When the (110) surface plane of LaYAgZn in F-43m, no. 216 (7.7 Å film) is calculated with GGA-PBEsol, the surface energy is 1.0 J/m².
We ran HSE on the (10-10) surface of Pt2Pd7 in P-62m (13.1 Å film) (remark: doubtful: it includes the strain energy of another functional's geometry) and found that its surface energy is 1.4 J/m².
We ran HSEsol on the (11-20) surface plane of CoPdGe2Si2 in R3m, no. 160 (4.0 Å film) (remark: doubtful: it includes the strain energy of another functional's geometry) and found that its surface energy is 1.3 J/m².
We ran BLYP on the (010) surface plane of TiMo in Pmmn, no. 59 (6.7 Å film) (remark: doubtful: it includes the strain energy of another functional's geometry) and found that its surface energy is 1.9 J/m².
When the (100) surface plane of TaRuCu2 in I4/mmm, no. 139 (9.1 Å film) is calculated with N12 (remark: doubtful: it includes the strain energy of another functional's geometry), the surface energy is 2.6 J/m².
When the (001) surface plane of Au2Al in Pnma, no. 62 (17.7 Å film) is calculated with r2SCAN+SOC (remark: doubtful: it includes the strain energy of another functional's geometry), the surface energy is 1.2 J/m².
We ran GGA-PBEsol on the (110) surface of MoCoGa in F-43m (5.9 Å film) and found that its surface energy is 2.7 J/m².
When the (001) surface of CaNbO3 in Pnma (5.5 Å film) is calculated with GGA-PBEsol, the surface energy is 1.3 J/m².
When the (001) surface plane of GaSb (gallium antimonide) in P42/mnm, no. 136 (8.7 Å film) is calculated with GGA-PBEsol, the surface energy is 0.5 J/m².
When the (010) surface plane of IrRhAl4 in C2/m, no. 12 (5.4 Å film) is calculated with MACE-MPA-0 (machine-learned potential), the surface energy is 1.9 J/m².
We ran SevenNet-0 (machine-learned potential) on the (110) surface plane of Y2ZnAl in Fm-3m, no. 225 (7.5 Å film) and found that its surface energy is 0.9 J/m².
We ran HSE on the (110) surface plane of HfTiMoNi in F-43m, no. 216 (8.8 Å film) (remark: doubtful: it includes the strain energy of another functional's geometry) and found that its surface energy is 2.3 J/m².
We ran r2SCAN+SOC on the (11-20) surface of MgYPt2Si2 in P-3m1 (4.2 Å film) and found that its surface energy is 1.5 J/m².
We ran GGA-PBEsol on the (11-20) surface of PtAgCu5Al in R3m (10.4 Å film) and found that its surface energy is 1.5 J/m².
When the (010) surface plane of Pt5Al in Cmmm, no. 65 (11.7 Å film) is calculated with PET-MAD-S 1.6 (machine-learned potential), the surface energy is 1.8 J/m².
When the (100) surface plane of NpOS in P4/nmm, no. 129 (7.5 Å film) is calculated with MACE-MPA-0 (machine-learned potential), the surface energy is 0.9 J/m².